DFT results

DFT (r2SCAN) gives the (100) facet of Ti$_{3}$Zn$_{3}$N (Fd$\bar{3}$m) (terminated by 4 Ti, with Ti beneath) a workfunction of 3.65 eV.
DFT (r2SCAN) predicts that the (11$\bar{2}$1) facet of YRu$_{3}$Si$_{2}$ (P6/mmm) (YRu$_{2}$Si$_{2}$-terminated, with Ru beneath) has a workfunction of 4.46 eV.
DFT (r2SCAN) gives the (010) facet of SrCa$_{2}$In$_{2}$Ge (Cmcm) (Sr-terminated, with 2 Ca beneath) a workfunction of 2.74 eV.
DFT (r2SCAN) gives the (0001) surface of SmAu3Al7 (R-3c) (ending in 3 Al over Au3Al) a workfunction of 4.37 eV.